First-principles data

With HSE06+BSE, we obtain for KGaO₂ [P3̄m1, no. 164] a refractive index n at 589 nm with electron-hole interaction of 1.957.
Calculations on fluorite CdF2 [Fm-3m] with vdW-DF-cx yield a calculated E_gap of 3.0 eV. When it is measured, the band gap is 8.0 eV (approximate).